Calculated properties

* LiSCN (space group C2/m): r2SCAN+rVV10 E$_{form}$ -0.43 eV/atom
* NbSeS (space group P6$_3$mc): LDA E$_{form}$ -1.03 eV/atom
* magnesium tungsten oxide MgWO$_4$ (space group Cmcm): r²SCAN E$_{form}$ -2.60 eV/atom [experimental value: MgWO4 (P2/c): formation enthalpy -1516 kJ/mol (298 K)]
* LaZnGa3 (space group I-4m2): r²SCAN E$_{form}$ -0.59 eV/atom